crystal  space group  theory  result
CuY2O4  No. 139  r²SCAN  ab-plane effective electron mass 0.58 m_e
copper thiophosphate  No. 121  r²SCAN  ab-plane effective electron mass 0.56 m_e; c-axis electron effective mass 1.4 m_e
KGe2VCl8  No. 2  r2SCAN+U+rVV10  effective mass m_n* for electrons 10° away from [1−10] 5.8 m_e; effective mass m_n* for electrons 3° away from [111] 9.2 m_e; effective mass m_n* for electrons 16° away from [11−1] 30 m_e
LiHAt  C2/m  r2SCAN+rVV10  b-axis electron effective mass 0.37 m_e; m_e* at 15° from the (100) plane normal 0.38 m_e; electron mass 15° off the c-axis 1.3 m_e
MgSeO3·2H2O  P21/c  r²SCAN  electron effective mass perpendicular to the bc plane 1.2 m_e; b-axis electron effective mass 3.0 m_e; c-axis electron effective mass 4.6 m_e
potassium hydrosulfide  No. 11  r²SCAN  effective mass m_n* for electrons 13° away from [101] 0.54 m_e; effective mass of electrons in the plane perpendicular to that direction 0.40 m_e
TiCeRbS4  No. 11  r2SCAN+rVV10  b-axis electron effective mass 20 m_e; electron effective mass in a direction tilted 3 degrees from the a axis 24 m_e
OsSrNa2O5  No. 71  r²SCAN  b-axis electron effective mass 0.54 m_e; c-axis electron effective mass 2.1 m_e; electron effective mass along [100] 3.1 m_e
C7H6S5  No. 2  r2SCAN+rVV10  effective mass m_n* for electrons 14° away from [1−11] 1.3 m_e; effective mass m_n* for electrons 22° away from [110] 2.7 m_e; effective mass m_n* for electrons 14° away from [10−1] 3.2 m_e
ZrRbCsO3  No. 15  r²SCAN  b-axis electron effective mass 0.42 m_e; electron effective mass in a direction tilted 8 degrees from the a axis 0.47 m_e; electron effective mass at 8° from the normal to the ab plane 0.52 m_e
Ga2SeS2  Cc  r²SCAN  electron effective mass at 4° from the normal to the ab plane 0.20 m_e; electron effective mass in a direction tilted 4 degrees from the a axis 0.31 m_e; b-axis electron effective mass 0.32 m_e
YLaO2Se  No. 11  r²SCAN  electron mass 13° off the c-axis 0.86 m_e; b-axis electron effective mass 1.1 m_e; m_e* at 13° from the (100) plane normal 1.2 m_e
K2OsBr6  I4/mmm  r2SCAN+rVV10  ab-plane effective electron mass 5.2 m_e; c-axis electron effective mass 2.8 m_e
ZrNaRbCl6  No. 163  r2SCAN+rVV10  ab-plane effective electron mass 18 m_e; c-axis electron effective mass 18 m_e
ReNaRbBr6  No. 163  r2SCAN+rVV10  ab-plane effective electron mass 7.8 m_e; c-axis electron effective mass 19 m_e
NpMgS3  No. 11  r²SCAN  effective mass m_n* for electrons 15° away from [10−1] 5.5 m_e; b-axis electron effective mass 20 m_e; effective mass m_n* for electrons 18° away from [101] 25 m_e
Cd2MgTe3  No. 9  r2SCAN+rVV10  effective mass m_n* for electrons 11° away from [101] 0.14 m_e; effective mass of electrons in the plane perpendicular to that direction 0.15 m_e
Li3Ni4SbO8  C2/m  r2SCAN+U  electron mass 10° off the c-axis 0.47 m_e; b-axis electron effective mass 0.48 m_e; m_e* at 10° from the (100) plane normal 0.52 m_e
K2SeCl8  No. 12  r2SCAN+rVV10  m_e* at 12° from the (100) plane normal 0.25 m_e; b-axis electron effective mass 16 m_e; electron mass 12° off the c-axis 19 m_e
ZnSr2F6  No. 14  r²SCAN  effective mass m_n* for electrons 12° away from [10−1] 0.54 m_e; effective mass m_n* for electrons 21° away from [101] 0.55 m_e; b-axis electron effective mass 0.56 m_e
SnSr2Se5  No. 18  r2SCAN+rVV10  electron effective mass along [100] 0.25 m_e; c-axis electron effective mass 0.53 m_e; b-axis electron effective mass 0.79 m_e
alpha-lithium amidoborane  -  r2SCAN+rVV10  c-axis electron effective mass 0.55 m_e; electron effective mass along [100] 0.61 m_e; b-axis electron effective mass 0.66 m_e
C14H18N2O  No. 2  r2SCAN+rVV10  electron effective mass in a direction tilted 7 degrees from the a axis 11 m_e; effective electron mass at 5° to the b* axis 16 m_e; electron effective mass at 6° from the normal to the ab plane 38 m_e
KYbN4H8  No. 15  r²SCAN  electron mass 6° off the c-axis 12 m_e
AlLi2H5  No. 63  r²SCAN  electron effective mass along [100] 0.53 m_e; c-axis electron effective mass 0.60 m_e; b-axis electron effective mass 0.62 m_e
LiCmTe2  No. 166  r2SCAN+rVV10  ab-plane effective electron mass 0.39 m_e; c-axis electron effective mass 0.55 m_e
KLiSnSe2  C2/m  r2SCAN+rVV10  b-axis electron effective mass 0.17 m_e; [10−1]-direction electron mass 0.39 m_e; electron effective mass at 27° from the normal to the ab plane 0.55 m_e
In3SbS6  No. 11  r2SCAN+rVV10  b-axis electron effective mass 0.33 m_e; electron effective mass in a direction tilted 2 degrees from the a axis 0.53 m_e; electron effective mass at 2° from the normal to the ab plane 1.5 m_e
FrInS2O8  No. 12  r²SCAN  b-axis electron effective mass 0.46 m_e; electron effective mass in a direction tilted 21 degrees from the a axis 0.77 m_e; effective mass m_n* for electrons 19° away from [101] 0.95 m_e
TcVNaS3  No. 2  r²SCAN  electron mass 13° off the c-axis 0.48 m_e; m_e* at 10° from the (100) plane normal 4.0 m_e; effective electron mass at 9° to the b* axis 4.5 m_e
CsGaBP2O9H  No. 14  r²SCAN  electron effective mass at 3° from the normal to the ab plane 0.50 m_e; electron effective mass in a direction tilted 3 degrees from the a axis 0.55 m_e; b-axis electron effective mass 0.60 m_e
CdInO5As  No. 15  r²SCAN  b-axis electron effective mass 0.27 m_e; electron effective mass at 4° from the normal to the ab plane 0.30 m_e; electron effective mass in a direction tilted 4 degrees from the a axis 0.33 m_e